Crystal, Symmetry, Case, Method, Remark, Result
reaction Ir(MeCp)(chd)* → Ir(cyclo[CH2CHCHCHCHCH])(MeCp)* + H* on Ir(111) precovered with 5.0 O per nm², -, "1.61 nm² cell, chd: 1,3-cyclohexadiene", harmonic transition-state theory on RPBE//rev-vdW-DF2, "may be too fast, as any rise to the separated fragments isn't counted; the reactant is unbound in this method, so this means little", lg(k_fwd/s⁻¹) at 200 °C 13.0; lg(k_fwd/s⁻¹) at 300 °C 13.1; lg(k_fwd/s⁻¹) at 400 °C 13.1
Si at the Ir(111)/α-quartz SiO₂(0001) coincidence interface with O-terminated SiO₂, -, "most stable site, one solute atom per 0.83 nm², matched at 13:4 surface cells, rotated by 13.9°, SiO2 strained by -0.4% and -0.4%", r²SCAN, "an idealized interface, with no sites tried inside the SiO2; the partner has distorted; a lower, rearranged form isn't counted", shortest Si-O distance from the solute 1.62 angstrom; Bader partial charge of the Si impurity atom 2.68 e; Si solute Voronoi volume 10.4 Å^3
gaseous BMe2F, -, name: fluorodimethylborane, ωB97X-D3(BJ), -, boron–carbon distance (centre to ligand) 1.569 angstrom; r(B-F) 1.345 angstrom; C–B–C angle 125 deg; smallest angle subtended at boron by its carbon and fluorine neighbours 117 deg; largest ∠C–B–F 118 deg
AuAl, P2₁/m, "off-center substitutional Cl at the Au site, the 2e Au site whose nearest neighbor is Al at 2.61 Å, cell with β = 92°", LAK + defect scattering theory, not checked against measurements, "average residual resistivity per at.% over crystal directions, dilute limit 22.6 μΩ cm per at.%"
gaseous Mo(NtBu)2H, -, name: bis(tert-butylimido)hydridomolybdenum, B2GP-PLYP-D3(BJ)//ωB97X-D3(BJ), not checked against measurements, first vertical ionization energy 6.60 eV; adiabatic ionization energy (AIE) 6.18 eV
monoclinic hafnia, -, "interstitial boron atom, charge -2, spin 1/2, about C1 symmetry, nucleus: O with 4 Hf at 2.12 to 2.27 Å, 2.64 Å from the atom with the most spin", r2SCAN on HSE06 geometries, this charge is never the stable one, nuclear quadrupole coupling constant of ¹⁷O 0.97 MHz; local spin population from Voronoi analysis 0.071 electrons
vacuum-separated ZrO₂ (001) slab containing 7 cation planes and constructed from the tetragonal structure (space group P42/nmc), -, "indexed on a 3.6 × 3.6 × 5.2 Å cell, bare", PBEsol on r2SCAN+rVV10 geometries, not checked against measurements, γ_surf (mean of both faces) 1.35 J/m^2; ΔE_tot w.r.t. the bulk P21/c phase 390.3 meV per cation; energy of the parent bulk crystal relative to the bulk monoclinic (P21/c) phase 78.7 meV per cation; vacuum-level difference ΔE_vac between the two sides (absolute value) 0.01 eV
amorphous ZrO₂ film on amorphous Al₂O₃, -, Zr atom (bonded to 6 O at 1.99 to 2.61 Å; 2.2 Å from the defect's centre; 0.6 Å into the amorphous ZrO2 from the interface) at an O vacancy (charge +2; 0.3 Å into the amorphous Al2O3 from the interface) in a stack, r2SCAN ΔSCF on HSE06 geometries, atoms' shifts narrowly missed their lab check; one small model of the interface; includes a wider rearrangement of the stack; atoms move off their sites; the defect has rebonded away from its first site; not converged with the cell's size, XPS binding-energy shift of Zr 3d from the same atom's defect-free value 0.56 eV